DFT results

* FrCs2ScF6 (I4/m): DFT-PBEsol effective mass of electrons 0.44 m₀
* NaBrCl2 (P63/mmc, hexagonal): DFT (LDA) effective mass of electrons 0.57 m₀
* ordered Sn0.25Ge0.75S2 (C2/m, monoclinic): HSE06+D3(BJ) (remark: doubtful) effective mass of electrons 0.39 m₀
* In2HfCl2Br4 (C2/m): DFT-r2SCAN effective mass of electrons 1.43 m₀
* SrCdAsI (R-3m, rhombohedral): r2SCAN+D3(BJ) effective mass of electrons 0.16 m₀
* Na2Li2SnO4 (C2/m, monoclinic): DFT-PBEsol effective mass of electrons 0.38 m₀
* Zn4SSeTe2 (P3m1, trigonal): DFT-HSE06 effective mass of electrons 0.16 m₀
* YSc3In2N6 (P3m1): HISS effective mass of electrons 0.43 m₀